First-principles data

formula; symmetry; system; functional; remark; ΔEf [eV]
tetragonal Pt2 Si4 Ti1 W1; P4/mmm; neutral titanium-on-platinum antisite defect (next to 2 Pt, 8 Si and 4 W), 32-atom cell, from the pure elements; GGA-PBEsol; -; 0.86
Fe3Co2Pt3Ni4; Pm; neutral Ni vacancy (next to 3 Co, 4 Fe, 3 Ni and 2 Pt), 24-atom cell, from the pure elements; GGA-PBEsol; -; 2.08
triclinic Ba1 Nb2 O8 Sn1; P-1; neutral niobium vacancy defect, 36-atom cell, from the pure elements; BLYP; doubtful: it includes the strain energy of another functional's geometry; 12.97
Bi1 Mg1 Zn1; -; neutral magnesium-on-zinc antisite defect in a sheet, 24-atom cell, from the pure elements; HSE; doubtful: it includes the strain energy of another functional's geometry; -0.08
trigonal F2 O6 P2 Zr1; P-3; neutral phosphorus vacancy defect, 33-atom cell, from the pure elements; r2SCAN+D3(BJ); -; 16.99
trigonal Fe1 Hf6 Se2; P31m; neutral selenium vacancy defect, 27-atom cell, from the pure elements; GGA-PBEsol; -; 4.20
cubic Ga1 Li1 O8 Rh4; F-43m; neutral gallium-on-rhodium antisite defect, 56-atom cell, from the pure elements; HSE; doubtful: it includes the strain energy of another functional's geometry; -2.62
hexagonal ordered Zr3Ga0.5Al0.5; P-6m2; neutral aluminum-on-gallium antisite defect, 48-atom cell, from the pure elements; HSE; doubtful: it includes the strain energy of another functional's geometry; 0.09